First-principles data

When the gas-phase dissociation InCl2(hfac)⁺ → InCl(hfac)⁺ + Cl (hfac: hexafluoroacetylacetonato) is calculated with ωB97M-V//ωB97X-D3(BJ) (remark: not checked against measurements), the dissociation energy D_0 is 1.76 eV.
We ran DD-PBE0 on HSE06 geometries on C on Si's site next to Ga on Si's site in 4H-SiC [P63mc] (4H polytype, charge 0, spin 1/2, on the hexagonal site of Si and the quasi-cubic site of Si, about Cs symmetry, nucleus: Si with 4 C at 1.87 to 1.93 Å, 1.93 Å from the atom with the most spin, mean of 2 alike) (remark: the isotropic part lacks core polarization) and found that its ²⁹Si isotropic hyperfine coupling constant is 22.4 MHz and its ²⁹Si anisotropic HFCC A_aniso (A∥ = A_iso + 2A_aniso) is -1.16 MHz.
When a Ni atom (in C3NiO3; bonded to 3 C, and to 3 Cu of the surface) of the adsorbed product of the step Ni(CO)4 → Ni(CO)3* + CO* on clean Cu(111) (adsorbed at an areal density of 1.14/nm²) is calculated with r2SCAN on r2SCAN+rVV10 geometries (remark: the product may have lower forms), the Ni Bader charge (ground state) is 0.36 e, the Bader charge on core-ionised Ni, counting the hole's positive charge is 0.46 e and the increase in the adsorbate's Bader electron population with the core hole (an overestimate of the charge transfer) is 0.73.
When an O atom (bonded to 2 In and 1 Ga; 2.86 Å from the defect) at an O vacancy (charge +2; the missing O was bonded to 2 In and 1 Ga; nearest metals Ga at 2.3 Å, In at 2.5 Å, In at 2.5 Å, Ga at 2.6 Å and In at 2.9 Å) in amorphous indium gallium oxide with an atomic In:Ga ratio of 3:1 is calculated with r²SCAN (remark: such values missed their lab check; a learned potential made the glass), the ¹⁷O C_Q is 4.68 MHz and the ηQ is 0.15.
We ran B3LYP-D4/C-PCM on the second intermediate in the aqueous cleavage of the Ge-N bond of Ge(OH)3-NHGeH3 (a cluster model of germanium oxynitride) by H2O2 (keeping its O-O bond) (3 further explicit waters, etchant at 1 mol/L, associative path; at this point: adduct) and found that its germanium–nitrogen separation along the bond to the leaving group is 2.022 Å.
When Mg diffusing by the vacancy mechanism in tantalum mononitride [#189] (on the Ta sublattice, in a pair with one Ta vacancy) is calculated with r²SCAN (remark: this method missed its lab check; may not be converged with the cell's size), the activation energy for diffusion with a frozen-in vacancy concentration is 4.44 eV.
We ran r2SCAN on r2SCAN+rVV10 geometries on intact adsorbed CoCp(CO)2 on dried amorphous SiO2, with strained, exposed Si and 1.4 free OH per nm² (coverage 0.69 per nm²) (remark: one small patch, and a learned potential made the glass; the surface is metastable, as it has a lower form; at best metastable, as a reacted form is lower) and found that its ΔE_vac relative to the adsorbate-free surface is -1.08 eV.
We ran r²SCAN on Li_Mg–B_Mg in magnesia (ground-state structure at each charge state q) (remark: not checked against measurements) and found that its relaxation volume ΔV_rel of the 0 charge state is 0.4 Å³, its minimum dE_f/dε over defect orientations for biaxial tensile strain in the (001) plane, charge state 0 is -17 meV/%, its (dE_f/dε_∥)_max over orientations, (001) biaxial strain, tension positive, q = 0 is 18 meV/%, its strain derivative of the defect formation energy for uniaxial stress along [110] (tensile strain positive), charge state 0, minimum over defect orientations is -32 meV/% and its rate of change of the formation energy with uniaxial-stress tensile strain along [110], q = 0, highest value over orientations is 39 meV/%.
We ran r²SCAN on the H_i defect in hexagonal lanthanum(III) oxide (charge -1, D3d symmetry, atom: the defect's H, with 6 O and 6 La as neighbours) and found that its highest local vibrational mode (LVM) frequency with only this atom allowed to move is 969 cm⁻¹, its Einstein wavenumber along the intermediate principal axis (all other atoms fixed) is 963 cm⁻¹ and its Einstein-oscillator wavenumber ν̃_E for one atom vibrating along its axis of smallest force constant in an otherwise rigid lattice is 686 cm⁻¹.
When an O atom (bonded to C and Ru, and to Ru of the surface; O-C 1.29 Å, O-Ru 2.12 Å, O-surface Ru 2.30 Å; one of 2 alike) of intact adsorbed Ru(acac)3 on clean Ru(0001) (adsorbed at an areal density of 0.63/nm²) is calculated with RPBE ΔSCF on r2SCAN+rVV10 geometries (remark: its lab check passed, but had no case like this; partly dissociated, with a bond stretched by over 18%), the binding energy of the O 1s photoemission line (zero at the Fermi level, calibrated using one measured line) is 531.91 eV.
We ran r²SCAN on Ca diffusing by the vacancy mechanism in platinum dialuminide [#225] (Al sublattice, paired with V_Al, rich limits at the elemental references or the onset of spontaneous vacancy formation, other compounds not considered) (remark: this method missed its lab check; diffusion in real samples may be far faster) and found that its Q with thermal equilibrium vacancies (Pt-rich limit) is 1.39 eV and its Q with thermal equilibrium vacancies (Al-rich limit) is 2.84 eV.
When a C atom (in C12H14Hf; bonded to 3 C and Hf; C-C 1.41 to 1.49 Å, C-Hf 2.62 Å) of the adsorbed product of the step O-H* + O-Hf(MeCp)2(OMe)* → (O)2Hf(MeCp)2* + MeOH (earlier: Hf(MeCp)2Me(OMe) binds at O-H and loses Me as CH4) on hydroxylated monoclinic HfO2(-111), with 2.3 terminal OH and 2.3 bridging OH per nm² (coverage 0.76 per nm²) is calculated with r2SCAN ΔSCF on r2SCAN+rVV10 geometries (remark: not checked against measurements; the product may have lower forms), the core-level C 1s binding-energy shift (relative to C bonded to 3 C and Hf in gaseous Hf(MeCp)2Me(OMe)) is -0.16 eV.
When a Zn atom (bonded to 4 O; to 5 O without the defect; 3.56 Å from the defect) at interstitial H (charge -1; as H on metal; nearest metals Zn at 1.6 Å, Ga at 1.7 Å, Ga at 3.2 Å, Ga at 3.5 Å and Zn at 3.6 Å) in amorphous In-Ga-Zn oxide (In:Ga:Zn = 2:3:1) is calculated with r²SCAN (remark: not checked against measurements; a learned potential made the glass; usually not the lowest form at this charge; without the cell's charged background, about 0.2 eV higher per unit of positive charge; with the core hole its sign may differ), the ΔEB(Zn 1s, initial state) with respect to the pristine-film Zn average is 0.30 eV and the initial-state Zn 1s core-level shift (CLS) from the same atom's binding energy in the pristine structure is 0.09 eV.
When the surface reaction RuCl4* + Al* ⟶ RuCl3* + AlCl* over Al-terminated RuAl(100) with 14.9 nm⁻² of preadsorbed Al (surface cell area 1.07 nm²) is calculated with RPBE//rev-vdW-DF2 (remark: the layer is metastable; the clean surface's value is doubtful; the barrier may be too low, as DFT didn't follow the whole path; only an estimate, as no saddle converged; further bonds break past the saddle), the transition-state destabilization relative to the clean surface, both energies referenced to the gas (positive = less stable) is 0.45 eV.
We ran r2SCAN+rVV10 on a shorted capacitor of wurtzite GaN (0001) between MoO2-ended SrMoO3(001) electrodes (8 cation planes thick, cubic perovskite SrMoO3 strained to fit the film, abrupt single-domain model) (remark: not checked against measurements) and found that its electrode ε2 (lower principal value, matched to film, tensile +) is -2.1 % and its principal strain ε_max of the electrode constrained to the film lattice (negative if compressive) is 1.7 %.
When gaseous TaO2Br (name: bromodioxotantalum) is calculated with binary-encounter-Bethe (BEB) theory on Hartree-Fock orbitals with an ωB97M-V threshold (remark: not checked against measurements), the electron-impact TICS at 12 eV is 0.101 Å².